Calculated properties

| Crystal | Symmetry | Case | Functional | Magnetization M [μB per atom] |
|---|---|---|---|---|
| Co1 Ir2 Zn1 | - | slab cut parallel to the (100) plane, ~9 Å thick | HSE06 | 0.49 |
| Ca2 Co1 Cu1 O4 | Cmmm, #65 | - | PBEsol+SOC | 0.29 |
| Al4 Co2 Pt1 Ru1 | - | slab cut parallel to the (11-20) plane, t_film ≈ 8 Å, surface ∥ parent {110}_cubic, outermost Al → Si | GAM | 0.14 |
| Ce1 Cu1 O1 Te1 | P4/nmm, #129 | - | TASK | 0.25 |